First-principles data

crystal & space group & system & functional & remark & result \\
\hline
Mg5Zn & P2/m & - & PBEsol & - & density of states within about 0.4 eV of the Fermi energy 0.371 states/eV per atom \\
L21 Co$_2$FeSi & - & Ge at the Si position, 12.5% Ge doping & LDA (VWN) & doubtful & density of states within about 0.4 eV of the Fermi energy 0.859 states/eV per atom; spin polarization around the Fermi energy -48.85 % \\
Hf$_3$NbN$_4$ & No. 221 & - & PBE & - & density of states within about 0.4 eV of the Fermi energy 0.388 states/eV per atom \\
Mg$_2$Sc & No. 194 & neutral Sc vacancy, calculated in a cell of 24 atoms & r2SCAN & - & density of states within about 0.4 eV of the Fermi energy 0.966 states/eV per atom \\
PtCo2NiAl4 & P4/mmm & - & PBE & - & density of states within about 0.4 eV of the Fermi energy 0.481 states/eV per atom \\
Fe$_3$Ni$_2$ & No. 123 & Co at the Ni position (site 2 of 2), 25% Co doping & r2SCAN & - & density of states within about 0.4 eV of the Fermi energy 0.710 states/eV per atom; spin polarization around the Fermi energy -60.64 %; total magnetization of the cell 20.36 μ_B; maximum local spin moment 2.910 μ_B \\
ScLiSn & F-43m & neutral Sc vacancy, 24-atom cell & PBEsol & - & density of states within about 0.4 eV of the Fermi energy 0.401 states/eV per atom \\
Cs$_3$V$_2$CrF$_{12}$ & No. 38 & - & PBE & - & density of states within about 0.4 eV of the Fermi energy 0.353 states/eV per atom; spin polarization around the Fermi energy 100 %; maximum local spin moment 2.809 μ_B \\